Relaxed structures from a DFT study of a Ga vacancy near the interface of SiO2 on the polar faces of Al0.25Ga0.75N

They can include metastable forms and reference structures, such as a clean host or a free molecule. Learned potentials proposed many of the starting structures, and made any amorphous part.

A periodic cell (Al40Ga117H12N150O146Si66, net moment 1 μB), relaxed in HSE06:
531
Lattice="11.0371 11.4701 0 -11.9201 11.4701 0 0.8757 -0.6175 24.9292" pbc="T T T"
N 2.301 8.83 0.447
N 1.856 20.304 0.446
N -2.989 7.174 0.479
N -3.429 18.647 0.493
N -6.859 11.058 0.588
N 4.622 11.062 0.584
N -2.08 4.154 0.681
N 3.295 5.707 0.709
N 0.157 6.436 0.692
N -6.06 7.927 0.687
N 5.424 7.927 0.682
N -2.524 15.626 0.685
N -5.684 16.36 0.744
N 5.794 16.361 0.746
N 2.849 17.184 0.722
N -0.285 17.914 0.707
N 1.032 3.388 0.847
N -0.73 9.557 0.844
N -3.707 10.315 0.841
N 7.779 10.318 0.846
N 0.587 14.866 0.849
N -1.167 21.031 0.843
N -1.111 1.133 0.929
N -10.043 11.878 0.868
N 1.431 11.882 0.881
N -1.558 12.608 0.926
N -4.704 13.372 0.869
N 6.778 13.373 0.871
N -7.791 14.16 0.953
N 3.688 14.168 0.961
Ga -3.454 5.404 1.243
Ga 1.918 7.017 1.243
Ga -1.192 7.699 1.211
Ga -7.389 9.295 1.213
Ga 4.101 9.297 1.198
Ga -3.897 16.877 1.249
Ga -1.63 19.181 1.232
Ga -0.328 4.691 1.331
Ga -4.266 8.506 1.299
Ga 7.218 8.509 1.305
Al -10.429 10.059 1.278
Al 1.048 10.06 1.254
Ga -5.135 11.553 1.347
Ga 6.35 11.553 1.347
Ga -8.18 12.313 1.309
Ga 3.304 12.319 1.299
Ga -0.773 16.169 1.338
Ga 1.475 18.501 1.264
Ga -2.471 2.391 1.403
Ga 2.784 3.968 1.421
Al 5.016 6.17 1.369
Al -2.004 10.858 1.414
Al 9.484 10.854 1.43
Al 0.139 13.131 1.449
Ga -2.919 13.865 1.403
Ga 2.339 15.444 1.428
Al 4.573 17.64 1.375
Al 0.589 1.65 1.454
Ga -6.018 14.639 1.5
Ga 5.465 14.64 1.502
N -3.451 5.448 3.232
N 1.964 7.003 3.225
N -1.212 7.711 3.189
N -4.326 8.484 3.248
N -7.378 9.227 3.214
N 4.112 9.231 3.193
N 1.097 9.976 3.198
N -3.894 16.923 3.237
N -1.652 19.193 3.208
N 0.656 21.453 3.195
N 0.622 1.645 3.316
N -0.315 4.689 3.276
N 4.999 6.222 3.271
N 7.155 8.486 3.252
N -2.046 10.802 3.288
N 9.439 10.796 3.302
N -5.156 11.563 3.295
N 6.328 11.56 3.297
N -8.2 12.327 3.281
N 3.282 12.322 3.275
N 0.174 13.118 3.311
N -2.957 13.881 3.345
N 8.526 13.877 3.345
N -0.76 16.164 3.282
N 4.557 17.689 3.274
N 1.524 18.484 3.251
N 2.801 3.998 3.354
N -6.019 14.68 3.41
N 5.461 14.676 3.411
N 2.358 15.468 3.361
Al 2.393 8.745 3.81
Ga -0.705 9.498 3.792
Ga 1.499 11.79 3.821
Ga 1.025 3.437 3.938
Ga -2.094 4.211 3.916
Al 3.257 5.748 3.898
Ga 0.16 6.478 3.854
Ga -2.976 7.219 3.878
Al -6.063 7.989 3.858
Al 5.421 7.99 3.856
Ga -3.832 10.276 3.899
Ga 7.656 10.276 3.908
Ga -6.915 11.021 3.91
Ga 4.571 11.02 3.906
Ga -9.976 11.798 3.868
Ga -1.608 12.6 3.91
Ga 9.877 12.595 3.918
Ga -7.806 14.126 3.94
Ga 3.673 14.126 3.94
Ga 0.579 14.913 3.941
Ga -2.538 15.686 3.92
Al 5.87 16.447 3.914
Al -5.608 16.45 3.918
Al 2.813 17.221 3.905
Ga -0.284 17.956 3.869
Ga -3.412 18.694 3.888
Al 1.936 20.229 3.876
Ga -1.143 20.973 3.853
Ga -4.721 13.347 3.963
Ga 6.763 13.345 3.963
N 2.583 8.569 5.711
N -0.965 9.443 5.71
N 1.543 12.04 5.745
N 3.229 5.751 5.802
N 0.179 6.447 5.831
N -2.981 7.238 5.83
N -6.075 8.029 5.768
N 5.421 8.027 5.77
N -9.991 11.814 5.813
N -1.621 12.6 5.845
N 5.871 16.446 5.807
N -5.605 16.451 5.812
N 2.783 17.229 5.806
N -0.264 17.932 5.841
N -3.401 18.72 5.838
N 1.954 20.212 5.801
N -1.153 20.989 5.799
N 0.989 3.447 5.869
N -2.046 4.218 5.862
N -3.889 10.316 5.854
N 7.619 10.313 5.863
N -6.898 11.013 5.873
N 4.6 11.013 5.874
N 9.87 12.588 5.851
N -4.743 13.317 5.896
N 6.743 13.316 5.896
N -7.814 14.122 5.878
N 3.669 14.129 5.878
N 0.539 14.936 5.87
N -2.491 15.695 5.865
Al -0.305 4.691 6.447
Al 1.906 6.934 6.442
Al -7.347 9.258 6.44
Ga -2.107 10.833 6.447
Ga 9.427 10.787 6.438
Ga 8.534 13.87 6.448
Al -0.753 16.185 6.448
Al 1.478 18.457 6.413
Ga 0.606 21.506 6.441
Ga 0.607 1.625 6.46
Ga 2.775 3.953 6.454
Ga -3.417 5.456 6.51
Ga 5.004 6.252 6.505
Ga -1.2 7.683 6.464
Ga -4.319 8.511 6.486
Ga 7.183 8.512 6.494
Al 4.194 9.274 6.476
Al -5.181 11.568 6.474
Al 6.329 11.565 6.479
Ga -8.234 12.316 6.471
Ga 3.299 12.321 6.501
Ga 0.12 13.135 6.488
Ga -2.96 13.886 6.454
Ga -6.036 14.666 6.485
Ga 5.452 14.664 6.486
Ga 2.33 15.435 6.454
Ga -3.852 16.943 6.514
Ga 4.559 17.722 6.495
Ga -1.623 19.223 6.45
N -0.301 4.681 8.328
N 1.918 6.973 8.321
N -0.754 16.153 8.329
N 1.48 18.437 8.314
N 0.64 1.587 8.4
N 2.805 3.934 8.386
N -1.225 7.752 8.382
N -4.358 8.488 8.447
N -7.31 9.237 8.352
N 4.175 9.242 8.365
N -2.084 10.796 8.356
N 9.43 10.777 8.37
N -5.184 11.59 8.366
N 6.309 11.585 8.369
N -8.261 12.366 8.425
N 3.231 12.371 8.426
N 0.18 13.079 8.405
N -2.958 13.867 8.37
N 8.528 13.862 8.364
N -6.067 14.709 8.436
N 5.415 14.704 8.436
N 2.359 15.396 8.386
N -1.654 19.251 8.393
N 0.615 21.57 8.403
N -3.458 5.443 8.456
N 5.047 6.256 8.495
N 7.128 8.489 8.451
N -3.898 16.924 8.463
N 4.61 17.721 8.487
N 1.043 10.118 8.819
Ga 2.378 8.77 8.922
Al -7.813 14.158 8.938
Al 3.669 14.159 8.948
Ga -0.335 17.947 8.928
Ga 1.93 20.237 8.899
Ga 1.026 3.401 9.022
Ga -2.07 4.173 9.007
Ga 3.264 5.7 9.048
Ga 0.115 6.475 8.953
Ga -0.773 9.536 9.009
Ga -3.853 10.294 8.994
Ga 7.65 10.291 8.993
Ga -6.934 11.046 9.016
Ga 4.552 11.051 9.04
Al -9.979 11.845 9.025
Al 1.504 11.895 9.037
Ga -1.628 12.584 8.981
Ga 9.86 12.579 8.962
Ga -4.728 13.388 9.019
Ga 6.76 13.385 9.018
Ga 0.575 14.886 9.037
Ga -2.518 15.647 9.018
Ga 2.826 17.162 9.025
Ga -2.987 7.236 9.099
Al -6.069 8.013 9.142
Al -5.611 16.432 9.138
Al 5.869 16.425 9.134
Ga -3.414 18.718 9.101
Ga -1.155 21.017 9.062
Al 5.42 8.017 9.162
N -7.84 14.2 10.777
N 3.639 14.201 10.781
N -0.296 17.975 10.847
N 1.906 20.166 10.832
N -2.049 4.114 10.913
N 0.152 6.505 10.867
N 2.383 8.688 10.919
N -3.828 10.306 10.904
N 7.691 10.3 10.904
N -1.637 12.598 10.879
N 9.856 12.597 10.861
N -2.499 15.585 10.928
N 0.989 3.322 10.959
N 3.192 5.734 11.027
N -2.972 7.236 11.032
N -0.792 9.557 11.009
Ga 1.053 10.08 11.031
N -6.971 11.025 11.004
N 4.529 11.037 11
N -9.946 11.86 10.972
N 1.538 11.947 10.997
N -4.683 13.389 10.963
N 6.812 13.392 10.963
N 0.533 14.812 10.976
N 2.753 17.203 11.007
N -3.386 18.718 11.038
N -6.151 8.083 11.13
N 5.36 8.083 11.132
N -5.613 16.408 11.097
N 5.865 16.403 11.094
N -1.104 21.059 11.054
Al 1.868 6.974 11.242
Al 1.424 18.432 11.161
Al 0.545 1.558 11.529
Ga -0.286 4.684 11.506
Ga -10.319 10.052 11.536
Ga -2.09 10.844 11.536
Ga 9.426 10.844 11.532
Ga -5.155 11.593 11.52
Ga 6.342 11.588 11.509
Ga -8.145 12.469 11.457
Ga 3.345 12.467 11.511
Al -2.919 13.849 11.55
Al 8.579 13.849 11.536
Ga -0.737 16.166 11.52
Ga 2.739 3.899 11.65
Al 0.093 13.044 11.569
Ga -6.107 14.561 11.585
Ga 5.372 14.552 11.574
Ga 2.298 15.368 11.644
Ga -3.324 5.408 11.662
Ga -1.179 7.756 11.733
Ga -4.276 8.548 11.665
Ga 7.221 8.551 11.678
Al -7.553 9.333 11.651
Al 3.967 9.347 11.729
Ga -3.768 16.888 11.668
Ga -1.595 19.221 11.729
Ga 4.971 6.235 11.802
Ga 4.524 17.691 11.791
O -6.814 13.492 13.047
O 4.647 13.463 13.03
O -8.794 9.686 13.105
O 0.264 1 13.155
H 2.79 3.75 13.17
O -0.082 5.113 13.248
O -0.246 12.512 13.185
O -2.673 13.619 13.247
O 8.884 13.624 13.226
H 2.351 15.261 13.169
O -0.549 16.671 13.246
H -1.375 19.348 13.245
H -0.972 7.826 13.251
O 3.132 9.676 13.261
O -5.018 11.365 13.284
O 6.503 11.382 13.274
O -2.769 5.236 13.37
O -3.932 8.914 13.426
O 7.575 8.932 13.439
O -3.23 16.744 13.384
O 4.988 6.076 13.627
O 9.124 11.062 13.641
O 4.535 17.534 13.619
O -2.42 11.065 13.713
Si -1.662 12.589 13.95
Si 9.88 12.577 13.92
Si -3.987 10.399 14.025
Si 7.551 10.43 14.006
Si -1.38 5.208 14.181
Si -1.84 16.739 14.193
Si 4.784 13.693 14.648
Si -8.491 9.268 14.697
Si -6.689 13.733 14.662
O 2.851 19.166 14.705
O 3.242 7.592 14.826
Si 3.214 9.196 14.809
O 5.979 14.811 14.821
O -5.551 14.904 14.83
O -7.136 10.084 14.941
Si 4.174 6.29 15.002
Si 3.719 17.818 14.978
O -1.294 3.976 15.22
O 3.069 5.119 15.226
O -1.36 6.516 15.169
O -8.179 14.084 15.188
O 3.323 14.165 15.159
O -1.715 15.498 15.215
O -1.847 18.046 15.187
O 4.638 9.761 15.274
O 2.589 16.678 15.25
O -0.845 1.438 15.468
O -4.565 10.429 15.547
O 5.131 12.384 15.507
O -1.322 12.951 15.486
O 7.101 10.575 15.556
O -6.232 12.483 15.564
O 1.178 3.182 15.698
O 0.745 14.685 15.679
Si 2.715 3.675 15.842
O -9.657 9.532 15.792
O 2.01 9.583 15.849
Si 2.278 15.195 15.826
O -3.684 5.535 15.915
Si -6.096 10.909 15.858
O -4.148 17.034 15.941
Si -0.39 2.921 16.007
Si 5.544 10.89 15.952
Si -0.826 14.428 15.998
Si -4.771 15.518 16.117
Si 6.716 15.493 16.102
O -6.386 6.544 16.331
Si -2.493 6.63 16.293
Si -2.97 18.131 16.328
O 5.11 6.471 16.354
O -2.778 8.232 16.525
O 8.62 8.248 16.597
O -0.484 9.629 16.633
O -3.725 14.458 16.739
O -1.046 21.149 16.714
O 7.725 14.432 16.789
Si 1.051 9.399 17.151
O -5.922 15.674 17.249
O 5.521 15.709 17.177
Si 0.499 20.867 17.163
Si -1.931 9.366 17.336
O 2.986 3.763 17.412
Si 9.436 9.384 17.433
O -6.57 10.568 17.356
O 2.558 15.238 17.396
O 5.227 10.702 17.506
O -0.819 3.026 17.575
O -2.807 10.711 17.608
O -1.247 14.534 17.57
Si 5.636 5.711 17.712
O -1.973 6.147 17.748
Si 5.186 17.211 17.669
O 8.542 10.7 17.778
O -2.423 17.63 17.768
O 1.144 7.946 17.92
O 0.619 19.414 17.921
Si -2.36 2.938 18.111
Si -2.796 14.417 18.076
O -10.018 10.537 18.213
O 1.468 10.548 18.242
O 6.956 6.246 18.542
O -4.522 6.255 18.497
Si 2.713 16.08 18.741
O 3.976 17.098 18.723
Si 3.153 4.598 18.76
O 4.417 5.613 18.754
O -1.53 8.902 18.84
Si -3.011 5.758 18.927
Si -6.5 11.003 18.908
Si -3.395 11.483 18.93
O -2.975 13.029 18.857
O 8.528 13.049 18.946
O 1.414 17.02 18.945
O -2.04 20.359 18.914
O 1.862 5.545 18.988
Si 5.047 11.081 19.049
Si -3.449 17.218 18.951
O -2.849 4.149 19.088
O -4.968 11.387 19.142
Si 8.073 11.519 19.12
O -7.382 12.35 19.138
O -3.287 15.605 19.079
O 4.093 12.389 19.179
Si 1.429 7.075 19.28
Si 0.961 18.535 19.267
O 6.524 11.503 19.495
Si -10.186 11.092 19.739
O 3.417 3.424 19.824
O -6.968 9.713 19.796
O 4.499 9.754 19.833
Si 1.276 11.104 19.76
O 2.961 14.92 19.826
O 2.134 1.173 19.939
O 2.654 7.82 20.029
O 1.682 12.655 19.971
O 2.191 19.288 19.994
Si -8.305 13.317 20.076
Si 3.154 13.346 20.106
Si -1.478 9.832 20.172
Si 10.018 9.819 20.24
O -2.782 10.76 20.245
O 11.256 10.838 20.189
O -0.252 10.871 20.191
O -2.534 6.492 20.279
O 0.142 6.898 20.277
O -2.967 17.936 20.312
O -0.3 18.327 20.286
O 8.753 10.787 20.396
Si -8.167 9.099 20.704
Si 3.303 9.121 20.728
O -9.268 10.276 20.784
O 2.175 10.273 20.813
Si -1.257 7.126 21.049
Si -1.686 18.569 21.074
O -1.401 8.716 21.319
O -1.789 20.158 21.366
O -7.576 13.359 21.512
O 3.876 13.389 21.548
O -6.121 11.219 22.096
O 5.322 11.229 22.119
O -7.828 8.649 22.235
O 3.652 8.677 22.261
O -1.365 6.464 22.56
Si -6.67 12.628 22.601
Si 4.791 12.645 22.622
O -1.795 17.916 22.589
O 5.367 4.203 23.215
O 1.569 7.309 23.25
O -5.326 8.634 23.171
O 6.16 8.636 23.165
O 4.919 15.676 23.229
O 1.128 18.776 23.248
O 0.003 4.276 23.282
O 2.767 4.704 23.335
O -0.43 15.737 23.295
O -1.272 1.918 23.381
O -2.695 4.106 23.386
O -4.077 6.256 23.395
O -5.484 13.412 23.384
O -1.721 13.388 23.382
O 5.989 13.418 23.396
O -3.136 15.573 23.388
O 2.32 16.171 23.351
O -4.51 17.726 23.396
O 1.553 0.871 23.512
O 4.687 6.613 23.543
Ga -5.455 10.372 23.529
Ga 6.024 10.373 23.526
O 1.103 12.341 23.516
O 4.238 18.084 23.55
Si 2.269 19.845 23.545
O -2.743 8.327 23.561
O 8.741 8.328 23.569
Si 2.707 8.377 23.556
O 10.338 10.349 23.64
O -3.712 10.905 23.575
O 7.765 10.904 23.582
Ga 1.2 5.564 23.666
Si -2.519 6.742 23.665
O -9.458 9.859 23.67
O 2.007 9.857 23.704
O -1.139 10.342 23.652
O -7.787 12.117 23.741
Ga -4.897 15.187 23.722
Ga 6.579 15.195 23.727
Ga 0.756 17.038 23.68
Si -2.955 18.213 23.681
Si -1.268 3.461 23.793
Si 4.217 5.077 23.836
Si -5.325 7.232 23.841
Si 6.161 7.233 23.835
O 3.679 12.131 23.767
Si -1.709 14.931 23.798
Si 3.768 16.549 23.849
Ga -0.195 0.593 23.877
Ga -0.646 12.063 23.874
Si -2.617 9.849 24.003
Si 8.866 9.852 24.007
Si -9.197 11.408 24.038
Si 2.272 11.413 24.051
H 1.936 2.748 24.753
H 0.09 9.043 24.754
H -3.868 12.727 24.775
H 7.614 12.727 24.777
H 1.493 14.236 24.755
H -0.344 20.511 24.753
H -6.816 13.578 24.87
H 4.664 13.596 24.879
